{"compound": "AgReO4", "space_group": "Pmn21", "method": "DFT-r2SCAN", "electron DOS effective mass [m₀]": 4.9, "conduction band effective density of states N_c at 300 K [cm⁻³]": 2.7e+20, "splitting between the lowest and second-lowest conduction bands [eV]": 0.00, "effective mass (holes) [m₀]": 3.1, "hole density-of-states effective mass [m₀]": 3.1, "effective density of states for holes at T = 300 K [cm⁻³]": 1.4e+20}
{"compound": "ZrY2O5", "space_group": "Pnma, orthorhombic", "method": "DFT-r2SCAN", "electron DOS effective mass [m₀]": 0.79, "conduction band effective density of states N_c at 300 K [cm⁻³]": 1.8e+19, "splitting between the lowest and second-lowest conduction bands [eV]": 0.73, "effective mass (holes) [m₀]": 1.5, "hole density-of-states effective mass [m₀]": 1.4, "effective density of states for holes at T = 300 K [cm⁻³]": 4.1e+19}